Computed values

Compound; Symmetry; Theory; Volumetric mass density [g/cc]; Mean nearest-neighbour distance [Å]; avg. distance from Zn to its 4 NNs [Å]; avg. distance from Cd to its 4 NNs [Å]
Li2ZnCdP2; P-4m2; PBE; 4.014; 2.554; 2.512; 2.638